Computed values

Compound & Space group & Case & Method & Lattice constant a [Å] & Lattice constant c [Å] & Density [g/cm³] & Mean distance to the nearest neighbour [Å] & Shortest distance from Pt to its first shell of neighbours [Å] & Longest distance from Pt to its first shell of neighbours [Å] \\
\hline
Ta$_{3}$W$_{2}$Pt$_{5}$ intermetallic & P4/mmm, No. 123 & (001) plane strained biaxially by -1.5% & GGA-PBEsol & 2.717 & 20.68 & 20.51 & 2.717 & 2.717 & 2.850 \\